First-principles data

formula  symmetry  method  mean linear CTE at room temperature [×10⁻⁶ K⁻¹]  mean αL (300–1000 K) [×10⁻⁶ K⁻¹]  full-QHA average linear expansion coefficient α at room temperature [×10⁻⁶ K⁻¹]  average Gruneisen parameter at room temperature  isochoric temperature derivative of pressure at room temperature [MPa/K]  relative volume increase due to zero-point motion [% of volume]
SrZnO2  Pnma, No. 62  r2SCAN meta-GGA  11.3  12.6  11.8  1.35  3.4  0.74